{"compound": "TaPtAl", "space_group": "F-43m", "system": "-3.6% [110] uniaxial strain, lateral dimensions fixed", "method": "mBEEF", "energy relative to the unstrained cell [meV/atom]": 24.67, "uniaxial stress, positive in tension [GPa]": -12.48}
{"compound": "stibnite diantimony trisulfide", "method": "rev-vdW-DF2", "remark": "doubtful: it includes the strain energy of another functional's geometry", "formation energy [eV/atom]": -0.39, "measured": "formation enthalpy = -35.7 kcal/mol (291 K)"}
{"compound": "K3SeO4H", "space_group": "P-43m", "method": "r2SCAN+D4", "static dielectric constant": 5.4}
{"compound": "In2Ga2Se3Te", "space_group": "R3m", "method": "r2SCAN+D3(BJ)", "calculated band gap [eV]": 0.89}
{"compound": "Zr8CoNi3", "space_group": "P422", "method": "DFT (LDA)", "remark": "doubtful: it includes the strain energy of another functional's geometry", "energy of mixing from Zr2Co and Zr2Ni in the I4/mcm structure [meV/atom]": -1.514}
{"compound": "InSbSe3", "space_group": "Cm", "method": "r2SCAN+D3(BJ)", "highest zone-centre vibration of the computed cell [cm⁻¹]": 211.1}
{"compound": "HfSnO4", "space_group": "P2_1/c", "method": "HSE06+BSE", "refractive index at 589 nm with excitons": 2.059}
{"compound": "RbAg3TeSe", "space_group": "P3m1", "method": "DFT-HSE06", "volume [Å³/atom]": 36.0}
{"compound": "PtCuAl2", "space_group": "P-6m2", "method": "DFT-HSE06", "lowest optical phonon at the zone centre (negative if imaginary) [cm⁻¹]": 82.59}
{"compound": "Zn2Sn2As3Sb", "space_group": "C2", "method": "DFT-HSE06", "calculated smallest direct gap [eV]": 0.475, "hole mass (harmonic mean over directions) [m_e]": 0.075}
{"compound": "Hf2Ti2Se5S3", "space_group": "P1", "method": "r2SCAN+rVV10", "volume [Å³/atom]": 22.7}
{"compound": "Li2CdSnSeSTe2", "space_group": "Cm", "method": "DFT-PBEsol", "formation energy [eV/atom]": -0.65}
{"compound": "NaLaSSe", "space_group": "R3m", "method": "DFT-r2SCAN", "formation energy [eV/atom]": -2.09}
{"compound": "InAl2NSb2", "space_group": "Cm", "system": "same cell size and shape as InGa2NSb2", "method": "PET-OMat-S (machine-learned potential)", "remark": "without LO-TO splitting", "highest zone-center phonon [cm-1]": 606}
{"compound": "RbKH2I4", "space_group": "I222", "method": "DFT (LDA)", "volume [Å³/atom]": 32.3}
{"compound": "Y3Ir2Au", "space_group": "P4/mmm", "method": "DFT-r2SCAN", "lattice constant a [Å]": 3.396, "lattice constant c [Å]": 10.91, "density [g/cm³]": 11.19, "mean distance to the nearest neighbour [Å]": 2.977}